Computed values

| Formula | System | Method | Remark | Result |
|---|---|---|---|---|
| an isolated pair of neutral P and As atoms | lowest electronic state found, relative to the separate atoms | scalar-relativistic ωB97M-V | not checked against measurements | pair interaction energy at an interatomic distance of 0.5 Å 993.7 eV; pair interaction energy at an interatomic distance of 0.6 Å 558.2 eV; pair interaction energy at an interatomic distance of 0.7 Å 319.0 eV; pair interaction energy at an interatomic distance of 0.8 Å 193.5 eV; pair interaction energy at an interatomic distance of 0.9 Å 123.3 eV; pair interaction energy at an interatomic distance of 1 Å 80.66 eV |
| one added water molecule (whole or as two hydroxyls) in amorphous In-Ga oxide (In:Ga = 1:5) | at a site beside a void where it rests at charge 0 as two hydroxyls, with O bonded to Ga at 1.85 Å, Ga at 2.17 Å, and O bonded to Ga at 1.87 Å, Ga at 1.94 Å | HSE06 (relaxed in HSE06) | a learned potential made the glass; not checked against measurements, and a related check on crystals missed; one site in one model | E(2 OH) − E(intact molecule) -0.11 eV |
| isolated neutral Pt–Hg atom pair | lowest-lying state found, taken as positive with the positive pole at Hg | scalar-relativistic r²SCAN | - | net electric dipole at a pair distance of 1 Å -0.62 D; net electric dipole at a pair distance of 1.1 Å -1.30 D; net electric dipole at a pair distance of 1.2 Å -1.00 D; net electric dipole at a pair distance of 1.3 Å -1.39 D; net electric dipole at a pair distance of 1.4 Å -0.50 D; net electric dipole at a pair distance of 1.5 Å 0.04 D |
| gas-phase reaction In(NMe2)2 → In(NMe2) + NMe2 | - | a collision-limit estimate on ωB97M(2)//PBE0-D3(BJ) | not checked against measurements | maximum possible log10 k∞ at 200 °C, k∞ in s⁻¹ 11.5; maximum possible log10 k∞ at 300 °C, k∞ in s⁻¹ 12.8 |
| one Co atom on free-standing monolayer 1H-WS2 with two S vacancies, one in each face and as close as they can be | - | r²SCAN+rVV10 | not checked against measurements | E_b for penetration through the sheet, from the landing site 2.53 eV |
| low-density amorphous structure of InGaZnO₄ at 5.53 grams per cubic centimetre | O atom (bonded to 1 In, 1 Ga and 1 Zn; 3.45 Å from the defect) at an O vacancy holding one H (charge +1; as H on metal; the missing O was bonded to 2 In and 1 Ga; nearest metals In at 2.1 Å, In at 2.2 Å, Ga at 2.9 Å, Zn at 3.8 Å and Zn at 4.1 Å) | LAK on r²SCAN geometries | such values missed their lab check; a learned potential made the glass | C_Q(¹⁷O) 4.92 MHz |
| elementary step cyclo[C(CHCH₃)CHCHCHCH]* → cyclo[C(CHCH₂)CHCHCHCH]* + H* on the Ni(111) surface | - | rev-vdW-DF2 | this method missed its lab check | E_a from the adsorbed reactant 0.54 eV; E_TS − E(gas-phase reactant) -2.29 eV |
| Re on Ta's site in amorphous Ta36Si14N50 | mean over sites | r²SCAN | not checked against measurements; a learned potential made the glass; the electronic state varies in some hops; only 1 site gave a value; sites were chosen for an easy hop of the host's atom | activation barrier for a jump into an adjacent vacant Ta site 1.75 eV; vacancy-hop activation energy relative to Ta self-diffusion (migration barrier difference minus binding energy) 1.95 eV |